Relaxed structures from a DFT study of P on Si's site next to a vacancy of Si in HfSiO4 (I41/amd)

They can include metastable forms, forms that only their symmetry keeps from distorting, and reference structures, such as a clean host or a free molecule. Many lattices were held, and may come from another functional. Learned potentials proposed many of the starting structures, and made any amorphous part.

A supercell with the defect (16 Hf, 64 O, 1 P and 14 Si atoms, net moment 1 μB), relaxed in r2SCAN:
95
Lattice="-6.5812 -6.5812 -5.9708 -6.5812 6.5812 5.9708 -6.5812 6.5812 -5.9708" pbc="T T T"
O -13.153 0.401 -10.776
Si -13.128 1.639 -9.725
O -14.349 1.643 -8.645
O -11.941 1.661 -8.636
Hf -9.77 1.651 -8.179
O -9.851 -2.86 -7.803
O -9.923 -0.443 -7.791
O -16.44 3.743 -7.795
O -9.861 3.745 -7.779
O -13.171 3.699 -7.162
Si -9.875 -1.649 -6.718
Hf -13.145 1.675 -6.74
Si -16.452 4.942 -6.696
Si -9.862 4.952 -6.703
O -11.122 1.649 -6.269
O -8.69 1.657 -6.178
O -8.637 -1.613 -5.675
O -11.077 -1.669 -5.614
O -17.679 4.947 -5.624
O -15.249 4.925 -5.608
O -11.073 4.952 -5.621
O -8.653 4.954 -5.606
Hf -13.163 5.074 -5.306
Hf -6.568 -1.644 -5.236
Si -9.936 1.657 -5.172
Hf -6.579 4.899 -5.191
O -13.173 7.008 -5.042
O -6.576 -3.745 -4.875
O -6.589 0.389 -4.844
O -13.17 0.488 -4.809
O -13.168 2.919 -4.804
O -6.598 2.852 -4.813
O -16.452 6.996 -4.154
O -9.934 0.431 -4.109
O -9.94 2.878 -4.102
O -9.907 7.031 -4.141
Si -6.6 1.611 -3.773
Hf -9.854 -1.64 -3.726
Si -13.174 1.723 -3.731
Hf -16.491 4.946 -3.713
Hf -9.84 4.948 -3.712
O -7.786 -1.708 -3.378
O -5.357 -1.723 -3.375
O -5.38 4.85 -3.258
O -11.981 4.966 -3.26
O -7.79 4.867 -3.247
O -14.345 4.979 -3.238
O -7.817 1.614 -2.689
O -5.379 1.611 -2.693
O -14.393 1.665 -2.663
O -11.914 8.482 -2.701
O -11.97 1.663 -2.637
O -14.439 8.207 -2.486
Si -6.572 -1.736 -2.316
Hf -3.316 1.65 -2.263
P -13.156 4.967 -2.27
Hf -9.873 1.657 -2.214
Hf -9.8 8.245 -2.25
Si -6.58 4.847 -2.15
O -9.845 -0.425 -1.801
O -3.285 -0.425 -1.831
O -9.877 3.739 -1.816
O -9.849 6.158 -1.837
O -6.573 -0.489 -1.313
O -13.167 3.779 -1.274
O -13.097 6.122 -1.258
O -6.571 6.129 -1.139
O -13.157 10.342 -1.138
O -6.578 3.686 -0.968
Hf -13.294 8.275 -0.883
Hf -6.581 1.478 -0.757
Hf -13.171 1.604 -0.76
Si -9.855 4.953 -0.745
O -4.501 1.707 -0.362
O -11.101 8.208 -0.424
O -11.077 1.638 -0.322
O -2.08 1.623 -0.338
O -8.647 1.708 -0.334
O -8.658 8.231 -0.339
O -11.084 4.94 0.306
O -8.642 4.958 0.339
Si -3.307 1.665 0.741
Si -9.918 8.225 0.703
Si -9.846 1.646 0.763
Hf -6.567 5.092 0.78
O -9.856 2.873 1.821
O -3.179 2.879 1.816
O -9.892 7.008 1.791
O -9.91 9.441 1.795
O -5.759 2.414 2.124
Hf -9.867 4.924 2.236
O -7.765 4.908 2.617
O -5.364 4.983 2.65
Si -6.579 4.937 3.73
O -6.605 6.159 4.796

A supercell with the defect (16 Hf, 64 O, 1 P and 14 Si atoms, net moment 1 μB), relaxed in HSE06:
95
Lattice="-6.5812 -6.5812 -5.9708 -6.5812 6.5812 5.9708 -6.5812 6.5812 -5.9708" pbc="T T T"
O -13.154 0.404 -10.779
Si -13.129 1.639 -9.726
O -14.347 1.646 -8.644
O -11.945 1.662 -8.634
Hf -9.766 1.651 -8.178
O -9.857 -2.858 -7.804
O -9.92 -0.445 -7.794
O -16.443 3.745 -7.797
O -9.861 3.748 -7.783
O -13.17 3.701 -7.165
Si -9.877 -1.649 -6.719
Hf -13.141 1.681 -6.741
Si -16.454 4.941 -6.697
Si -9.863 4.952 -6.704
O -11.121 1.649 -6.268
O -8.695 1.658 -6.174
O -8.642 -1.617 -5.673
O -11.077 -1.663 -5.615
O -17.678 4.945 -5.622
O -15.253 4.925 -5.609
O -11.071 4.955 -5.62
O -8.655 4.952 -5.605
Hf -13.164 5.077 -5.315
Hf -6.569 -1.644 -5.237
Si -9.938 1.657 -5.169
Hf -6.58 4.899 -5.192
O -13.18 6.999 -5.063
O -6.576 -3.748 -4.878
O -6.591 0.39 -4.844
O -13.169 0.492 -4.81
O -13.166 2.916 -4.805
O -6.599 2.851 -4.813
O -16.45 6.999 -4.153
O -9.933 0.434 -4.104
O -9.941 2.877 -4.098
O -9.9 7.033 -4.138
Si -6.599 1.611 -3.773
Hf -9.857 -1.641 -3.728
Si -13.173 1.725 -3.729
Hf -16.493 4.947 -3.713
Hf -9.838 4.949 -3.711
O -7.785 -1.71 -3.383
O -5.36 -1.726 -3.383
O -7.787 4.87 -3.251
O -5.383 4.856 -3.26
O -11.983 4.971 -3.258
O -14.345 4.978 -3.238
O -7.814 1.612 -2.688
O -5.379 1.61 -2.694
O -14.389 1.664 -2.659
O -11.912 8.461 -2.688
O -11.973 1.663 -2.634
O -14.443 8.209 -2.468
Si -6.573 -1.738 -2.322
Hf -3.314 1.65 -2.261
P -13.157 4.968 -2.27
Hf -9.873 1.657 -2.213
Si -6.58 4.849 -2.151
Hf -9.794 8.244 -2.243
O -9.849 -0.429 -1.804
O -3.287 -0.429 -1.833
O -9.874 3.742 -1.819
O -9.846 6.155 -1.838
O -6.572 -0.494 -1.321
O -13.166 3.782 -1.273
O -13.103 6.12 -1.254
O -6.573 6.13 -1.138
O -13.157 10.343 -1.139
O -6.578 3.693 -0.97
Hf -13.298 8.276 -0.876
Hf -6.581 1.47 -0.765
Hf -13.171 1.599 -0.76
Si -9.855 4.952 -0.745
O -4.501 1.701 -0.362
O -11.092 8.21 -0.418
O -11.073 1.637 -0.324
O -2.084 1.623 -0.34
O -8.648 1.705 -0.339
O -8.656 8.233 -0.34
O -11.081 4.94 0.308
O -8.645 4.958 0.34
Si -3.308 1.663 0.743
Si -9.913 8.226 0.707
Si -9.844 1.646 0.761
Hf -6.569 5.106 0.773
O -9.849 2.871 1.82
O -3.186 2.876 1.819
O -9.887 7.011 1.796
O -9.905 9.439 1.801
O -5.754 2.394 2.163
Hf -9.866 4.923 2.235
O -7.763 4.913 2.612
O -5.369 4.981 2.643
Si -6.58 4.937 3.727
O -6.603 6.155 4.797

A supercell with the defect (16 Hf, 64 O, 1 P and 14 Si atoms, net moment 1 μB), relaxed in PBEsol:
95
Lattice="-6.5812 -6.5812 -5.9708 -6.5812 6.5812 5.9708 -6.5812 6.5812 -5.9708" pbc="T T T"
O -13.154 0.404 -10.783
Si -13.124 1.644 -9.723
O -14.347 1.645 -8.632
O -11.933 1.667 -8.625
Hf -9.761 1.651 -8.182
O -9.851 -2.863 -7.812
O -9.924 -0.439 -7.8
O -16.44 3.742 -7.804
O -9.858 3.742 -7.788
O -13.173 3.7 -7.146
Si -9.876 -1.649 -6.718
Hf -13.145 1.673 -6.739
Si -16.453 4.943 -6.695
Si -9.863 4.953 -6.703
O -11.122 1.648 -6.281
O -8.686 1.658 -6.191
O -8.635 -1.611 -5.665
O -11.08 -1.674 -5.604
O -17.682 4.948 -5.614
O -15.248 4.925 -5.597
O -11.077 4.956 -5.611
O -8.652 4.958 -5.595
Hf -13.164 5.077 -5.303
Hf -6.568 -1.643 -5.237
Si -9.936 1.658 -5.174
Hf -6.58 4.903 -5.189
O -13.182 7.018 -5.041
O -6.578 -3.738 -4.883
O -6.588 0.389 -4.857
O -13.167 0.483 -4.819
O -13.167 2.921 -4.813
O -6.601 2.856 -4.822
O -9.93 0.43 -4.101
O -9.941 2.882 -4.095
O -16.452 6.993 -4.145
O -9.914 7.031 -4.13
Si -6.601 1.612 -3.775
Hf -9.853 -1.639 -3.725
Si -13.173 1.722 -3.731
Hf -16.492 4.945 -3.712
Hf -9.84 4.95 -3.711
O -7.787 -1.702 -3.385
O -5.355 -1.724 -3.383
O -7.792 4.868 -3.257
O -5.379 4.851 -3.267
O -14.35 4.978 -3.25
O -11.979 4.966 -3.272
O -7.82 1.613 -2.68
O -5.378 1.611 -2.686
O -14.395 1.661 -2.653
O -11.909 8.499 -2.707
O -11.968 1.66 -2.627
O -14.426 8.204 -2.494
Si -6.572 -1.737 -2.313
Hf -3.317 1.649 -2.263
P -13.157 4.965 -2.27
Hf -9.799 8.245 -2.251
Hf -9.875 1.657 -2.215
Si -6.581 4.845 -2.148
O -9.847 -0.422 -1.811
O -3.287 -0.424 -1.842
O -9.877 3.738 -1.827
O -9.847 6.161 -1.844
O -6.572 -0.486 -1.301
O -13.17 3.772 -1.263
O -13.094 6.124 -1.248
O -6.572 6.13 -1.128
O -13.157 10.34 -1.127
O -6.579 3.681 -0.957
Hf -13.291 8.276 -0.884
Hf -6.584 1.482 -0.762
Hf -13.175 1.605 -0.758
Si -9.852 4.952 -0.744
O -4.508 1.708 -0.378
O -11.107 8.21 -0.438
O -11.083 1.639 -0.33
O -2.085 1.619 -0.346
O -8.647 1.711 -0.345
O -8.657 8.231 -0.346
O -11.085 4.938 0.317
O -8.637 4.952 0.351
Si -3.318 1.668 0.743
Si -9.923 8.225 0.701
Si -9.849 1.646 0.762
Hf -6.566 5.084 0.786
O -9.853 2.875 1.83
O -3.165 2.884 1.826
O -9.896 7.006 1.799
O -9.912 9.443 1.804
O -5.731 2.381 2.093
Hf -9.867 4.925 2.237
O -7.769 4.913 2.612
O -5.362 4.984 2.644
Si -6.579 4.939 3.733
O -6.605 6.16 4.812

A supercell with the defect (16 Hf, 64 O, 1 P and 14 Si atoms, net moment 1 μB), relaxed in RPBE:
95
Lattice="-6.5812 -6.5812 -5.9708 -6.5812 6.5812 5.9708 -6.5812 6.5812 -5.9708" pbc="T T T"
O -13.152 0.397 -10.77
Si -13.126 1.641 -9.721
O -14.354 1.636 -8.641
O -11.931 1.663 -8.633
Hf -9.764 1.648 -8.185
O -9.838 -2.869 -7.803
O -9.935 -0.439 -7.79
O -16.446 3.74 -7.797
O -9.855 3.736 -7.776
O -13.175 3.695 -7.153
Si -9.873 -1.652 -6.718
Hf -13.149 1.667 -6.737
Si -16.451 4.943 -6.695
Si -9.862 4.952 -6.703
O -11.125 1.646 -6.272
O -8.681 1.655 -6.187
O -8.627 -1.602 -5.678
O -11.078 -1.687 -5.61
O -15.244 4.917 -5.605
O -17.686 4.953 -5.627
O -11.08 4.956 -5.623
O -8.648 4.959 -5.603
Hf -13.163 5.08 -5.297
Hf -6.565 -1.641 -5.231
Si -9.933 1.657 -5.177
Hf -6.579 4.899 -5.186
O -13.184 7.021 -5.008
O -6.578 -3.737 -4.871
O -6.585 0.387 -4.843
O -13.173 0.473 -4.81
O -13.168 2.923 -4.804
O -6.6 2.856 -4.815
O -16.452 6.988 -4.157
O -9.926 0.427 -4.112
O -9.939 2.885 -4.109
O -9.92 7.027 -4.142
Si -6.6 1.614 -3.77
Hf -9.85 -1.637 -3.726
Si -13.173 1.717 -3.734
Hf -16.493 4.943 -3.713
Hf -9.838 4.949 -3.713
O -7.789 -1.7 -3.371
O -5.349 -1.724 -3.366
O -5.376 4.839 -3.254
O -11.974 4.963 -3.271
O -7.795 4.861 -3.241
O -14.354 4.984 -3.241
O -11.926 8.529 -2.756
O -7.821 1.62 -2.684
O -5.375 1.614 -2.69
O -14.399 1.66 -2.667
O -11.963 1.657 -2.639
O -14.429 8.19 -2.522
Si -6.571 -1.734 -2.306
Hf -3.317 1.647 -2.268
P -13.154 4.965 -2.27
Hf -9.808 8.247 -2.262
Hf -9.871 1.659 -2.214
Si -6.579 4.837 -2.142
O -9.833 -0.416 -1.797
O -3.282 -0.423 -1.835
O -9.883 3.735 -1.819
O -9.853 6.166 -1.836
O -6.572 -0.479 -1.302
O -13.169 3.769 -1.269
O -13.078 6.131 -1.256
O -6.567 6.125 -1.134
O -13.155 10.338 -1.137
O -6.575 3.672 -0.956
Hf -13.297 8.275 -0.902
Hf -13.17 1.606 -0.759
Hf -6.58 1.484 -0.738
Si -9.852 4.952 -0.744
O -4.503 1.71 -0.365
O -11.119 8.209 -0.443
O -11.083 1.638 -0.32
O -2.073 1.613 -0.34
O -8.639 1.727 -0.327
O -8.661 8.232 -0.341
O -11.086 4.935 0.31
O -8.632 4.945 0.339
Si -3.304 1.666 0.738
Si -9.932 8.224 0.692
Si -9.847 1.647 0.764
Hf -6.561 5.066 0.791
O -9.857 2.876 1.825
O -3.154 2.885 1.811
O -9.903 7.001 1.782
O -9.922 9.445 1.788
O -5.775 2.472 2.065
Hf -9.864 4.924 2.237
O -7.768 4.894 2.619
O -5.353 5.011 2.661
Si -6.578 4.943 3.734
O -6.614 6.165 4.804
